Calculated properties

Crystal  System  Functional  Remark  Result
bare Cu(111)  reaction Ta(NtBu)(NMe2)3 → C10H26N4Ta* + H* (by C-H scission; Ta(NtBu)(NMe2)3 = (tert-butylimido)tris(dimethylamido)tantalum) at a full inhibitor layer of butanethiol (bound by BuSH → C4H9S* + ½ H2; 6.1 per nm²), less one molecule per cell,, 1.48 nm² cell  r²SCAN+rVV10  not checked against measurements; a surface atom is drawn up, over an unknown barrier; an unconfirmed saddle; its electronic state is in doubt  transition-state energy relative to the separated reactants 2.41 eV; activation barrier from the adsorbed state 3.07 eV; E_TS(inhibited) − E_TS(uninhibited), each at its best site 3.42 eV
amorphous SiO2 surface with an OH density of 4.1 nm⁻²  reaction O-[C3H9Si]* + Ru(EtCp)(NC4H4) → O-Ru(NC4H4)* + [C3H9Si]EtCp (Ru(EtCp)(NC4H4) = (ethylcyclopentadienyl)(pyrrolyl)ruthenium) at a full inhibitor layer of (dimethylamino)trimethylsilane (bound by SiMe3(NMe2) + H* → SiC3H9* + C2H7N; 2.8 per nm²), less one molecule per cell,, 1.45 nm² cell  optB88-vdW//r²SCAN+rVV10  not checked against measurements; a higher saddle may lie on the way; from a constrained structure, not a true saddle; one patch of a glass that a learned potential made; the slab has a lower form  transition-state energy relative to the separated reactants 2.94 eV; activation barrier from the adsorbed state 3.91 eV
pristine (100) surface of TiN  reaction Mo(CO)6 → Mo(CO)5* + CO* at a full inhibitor layer of pivalic acid (bound by tBuCOOH → C5H9O2* + ½ H2; 3.9 per nm²), less one molecule per cell,, 1.78 nm² cell  rev-vdW-DF2//r²SCAN+rVV10  not checked against measurements  transition-state energy relative to the separated reactants 2.75 eV; E_TS(inhibited) − E_TS(uninhibited), each at its best site 3.32 eV
amorphous HfO2 surface with an OH density of 6.7 nm⁻²  reaction Hf(NMe2)4 → HfC8H24N4(H)* (in which the surface's O-H bond parts, with what it took from the surface in brackets; Hf(NMe2)4 = tetrakis(dimethylamido)hafnium) at a full inhibitor layer of FC6H4NH2 (bound by FC6H4NH2 + OH* → C6H5NF* + H2O; 3.3 per nm²), less one molecule per cell,, 1.19 nm² cell  optB88-vdW//r²SCAN+rVV10  not checked against measurements; from a constrained structure, not a true saddle; one patch of a glass that a learned potential made  transition-state energy relative to the separated reactants -1.43 eV
bare W(110)  reaction SiH3(NSi2H6) → SiH3* + NSi2H6* at a full inhibitor layer of butanethiol (bound by BuSH → C4H9S* + ½ H2; 6.1 per nm²), less one molecule per cell,, 1.48 nm² cell  optB88-vdW//r²SCAN+rVV10  not checked against measurements; other bonds change too; the inhibitors move aside, over an unknown barrier; the reference layer relaxed to a lower form; the top may be a constrained point on the way into the layer  transition-state energy relative to the separated reactants 0.21 eV; E_TS(inhibited) − E_TS(uninhibited), each at its best site 5.06 eV
clean ruthenium (0001) surface  reaction TiI4 → TiI3* + I* at a full inhibitor layer of aniline (bound by aniline → C6H6N* + ½ H2; 1.9 per nm²), 1.57 nm² cell  rev-vdW-DF2//r²SCAN+rVV10  not checked against measurements; from a constrained structure, not a true saddle; other bonds change too; the inhibitors move aside, over an unknown barrier  transition-state energy relative to the separated reactants -4.18 eV